crystal & case & method & remark & ν_anh (Morse estimate) [cm-1] \\
\hline
α-cristobalite SiO2(101) with 4.9 single silanols per nm² & band of the O-H stretch of hydrogen-bonded OH bonded to Si (the lower in wavenumber of 2 such; one mode per cell) at the reacting site after the step Hf-O-H* + AlMe3 → Hf-O-AlMe2* + CH4 (earlier: HfCl4 binds at O-H and loses Cl as HCl, then H2O replaces the grafted group's Cl with OH, releasing HCl (three times)), 1.6 nm² cell & r²SCAN+rVV10 & such values missed their lab check in r2SCAN+rVV10; the product may have lower forms; rough for a hydrogen-bonded group & 2788 \\